[r2SCAN+rVV10] ThLi2I6 [P-31c]: magnetic moment per atom = 0.00 μ_B/atom
[r2SCAN+rVV10] NaGeSi2As3 [Pnma]: magnetic moment per atom = 0.00 μ_B/atom
[rev-vdW-DF2] BS [P-3c1]: magnetic moment per atom = 0.00 μ_B/atom
[hybrid DFT (HSE06)] Ga3InO3N2 [P63/mmc]: magnetic moment per atom = 0.00 μ_B/atom
[DFT (r2SCAN)] Pd2Mn5 [Immm]: magnetic moment per atom = 0.00 μ_B/atom
[DFT (r2SCAN)] Nb16Li12K3RbO32 [P-3m1]: magnetic moment per atom = 0.00 μ_B/atom
[DFT (r2SCAN)] Pt4Y2LaBa [Pmmn]: magnetic moment per atom = 0.00 μ_B/atom
[DFT (r2SCAN)] (H3O)3Cd3(HCl)3I6ClF2 [Cm]: magnetic moment per atom = 0.00 μ_B/atom
[DFT (r2SCAN)] Co2SnSb [P-6m2]: magnetic moment per atom = 0.00 μ_B/atom
[r2SCAN+U] WO3 [Pna21]: magnetic moment per atom = 0.00 μ_B/atom
[DFT-PBEsol] Ir3Ni2Ge3 [Pbam]: magnetic moment per atom = 0.00 μ_B/atom
[BEEF-vdW] Mg23Tb6 [Fm-3m] (remark: 4f moments left out): magnetic moment per atom = 0.00 μ_B/atom
[DFT (r2SCAN)] LiAuIn3Pb [Cmcm]: magnetic moment per atom = 0.00 μ_B/atom
[DFT (r2SCAN)] Cr3AsN [I4/mcm] (remark: the magnetic order is undecided): magnetic moment per atom = 0.21 μ_B/atom
[r2SCAN+rVV10] half-Heusler BiPtMn: magnetic moment per atom = 1.42 μ_B/atom
[r2SCAN+rVV10] Be2Zn2MgTe5 [C2]: magnetic moment per atom = 0.00 μ_B/atom
[DFT-PBEsol] CuAcSb2 [I4/mmm]: magnetic moment per atom = 0.00 μ_B/atom
[DFT (r2SCAN)] B19 AuTi martensite: magnetic moment per atom = 0.00 μ_B/atom
[r2SCAN+rVV10] WSn2O5 [P21/c]: magnetic moment per atom = 0.00 μ_B/atom
[hybrid DFT (HSE06)] InSb3(PO4)6 [Pc]: magnetic moment per atom = 0.00 μ_B/atom
[DFT (r2SCAN)] InS [Pnnm]: magnetic moment per atom = 0.00 μ_B/atom
[DFT (r2SCAN)] Ba2SrO4 [P4/nmm]: magnetic moment per atom = 0.00 μ_B/atom
[r2SCAN+rVV10] Ag3Ge5P6 [I-43m]: magnetic moment per atom = 0.00 μ_B/atom
[r2SCAN+D4] CuSb2Te [P-3m1]: magnetic moment per atom = 0.00 μ_B/atom
[DFT (r2SCAN)] Cu3Li [P63/mmc]: magnetic moment per atom = 0.00 μ_B/atom
[DFT (r2SCAN)] Pd4Sr3H12 [P-6m2]: magnetic moment per atom = 0.00 μ_B/atom
[DFT (r2SCAN)] InPt2Pr2 [P4/mbm] (remark: 4f moments left out): magnetic moment per atom = 0.00 μ_B/atom
[DFT (r2SCAN)] Cd5W2V5Ti2 [P4/mmm]: magnetic moment per atom = 0.00 μ_B/atom
[DFT (r2SCAN)] In6IrCo [Cmmm]: magnetic moment per atom = 0.00 μ_B/atom
[DFT (r2SCAN)] Nb2Ti6N8Te [Cmmm]: magnetic moment per atom = 0.00 μ_B/atom
[DFT (r2SCAN)] Fe4TbP12 [Im-3] (remark: 4f moments left out): magnetic moment per atom = 0.00 μ_B/atom
[DFT (r2SCAN)] La3B3N [P-1] (remark: the magnetic order is undecided): magnetic moment per atom = 0.13 μ_B/atom